compound & space group & case & method & remark & result \\
\hline
nickel fluosilicate & R$\bar{3}$, rhombohedral & - & r²SCAN+U & - & square root of the per-axis mean-square displacement (MSD) of Ni at 298 K 0.076 angstrom; square root of the per-axis mean-square displacement (MSD) of Si at 298 K 0.070 angstrom; square root of the per-axis mean-square displacement (MSD) of F at 298 K 0.096 angstrom \\
antifluorite disodium sulfide & Fm-3m, no. 225 & electrons in the conduction band & HSE06 with spin–orbit coupling & - & Seebeck coefficient at 900 K and a carrier concentration of 1e+18 cm⁻³ -486 μV/K; Seebeck coefficient at 900 K and a carrier concentration of 1e+19 cm⁻³ -291 μV/K; Seebeck coefficient at 900 K and a carrier concentration of 1e+20 cm⁻³ -120 μV/K \\
GeS & P4/nmm & holes & HSE06 with spin–orbit coupling & - & (PF/τ)_max (300 K, abs(S) ≥ 100 μV/K) 13 ×10¹⁰ W/(m K² s) \\
Hg$_{2}$Ge$_{2}$As$_{3}$P & C2, no. 5 & - & r²SCAN with spin–orbit coupling & The undoped crystal's own electrons and holes change the coefficient by 10 μV/K or more up to 10¹⁹ per cm³ at 300 K, up to 10¹⁹ at 600 K and up to 10²⁰ at 900 K, and the second set's often at heavier doping and lower temperature too. Those values, of which some even have their sign reversed, hang on the gap, and on giving electrons and holes the same relaxation time. r2SCAN usually makes a gap too narrow. HSE06 gives these bands a gap of 0.04 eV & intrinsic thermopower at 300 K -46 μV/K; intrinsic thermopower at 600 K -36 μV/K; intrinsic thermopower at 900 K -42 μV/K \\
SrAl2Cl8 & I41/acd & - & r²SCAN and r²SCAN+rVV10 & has imaginary modes & high-frequency dielectric constant 2.44; refractive index (RI) 1.56; linear birefringence 0.009; reflectivity below the band gap 0.048; α$_{el}$ 25.1 Å³ per formula unit; maximum polar-mode LO frequency ω$_{LO}$ 548 cm⁻¹ \\
Mg$_{2}$OS & Pmmn, no. 59 & - & DFT-r2SCAN & - & dE_g/dT at 300 K -0.65 meV/K; energy gap shift due to zero-point motion -310 meV; E$_{g}$(300 K) − E$_{g}$(static lattice) -329 meV; change in band gap from 0 to 300 K -19 meV; orientationally averaged clamped-ion permittivity 4.10 \\
BaAuZn2Ge & I4mm & - & PBEsol with spin–orbit coupling & - & superconducting transition temperature for μ* = 0.10 0.59 K; superconducting transition temperature for μ* = 0.16 0.11 K \\
CmCl$_{3}$ & P6$_{3}$/m, no. 176 & at 300 K & DFT-r2SCAN & - & frequency below which phonons contribute 50% of κ$_{L}$ in 100 nm grains 45 cm⁻¹; frequency below which phonons contribute 90% of κ$_{L}$ in 100 nm grains 174 cm⁻¹ \\
CaZnGeO$_{4}$ & Cmcm, no. 63 & - & DFT-HSE06 & - & high-frequency dielectric constant 3.18; refractive index (RI) 1.78; linear birefringence 0.083; reflectivity below the band gap 0.079; α$_{el}$ 9.00 Å³ per formula unit \\
BaIn$_{2}$F$_{8}$ & C2/m, no. 12 & electrons in the conduction band & r²SCAN with spin–orbit coupling & - & maximum PF/τ at 300 K 2.9 ×10¹⁰ W/(m K² s); maximum PF/τ at 600 K 8.0 ×10¹⁰ W/(m K² s); maximum PF/τ at 900 K 14 ×10¹⁰ W/(m K² s) \\
BaBAsO5 & P3121 & holes & HSE06 with spin–orbit coupling & - & maximum PF/τ at 300 K 17 ×10¹⁰ W/(m K² s); maximum PF/τ at 600 K 22 ×10¹⁰ W/(m K² s); maximum PF/τ at 900 K 24 ×10¹⁰ W/(m K² s) \\
FeTaO4 & P2/c & - & r²SCAN+U & - & square root of the per-axis mean-square displacement (MSD) of Fe at 298 K 0.065 angstrom; square root of the per-axis mean-square displacement (MSD) of Ta at 298 K 0.056 angstrom; square root of the per-axis mean-square displacement (MSD) of O at 298 K 0.071 angstrom \\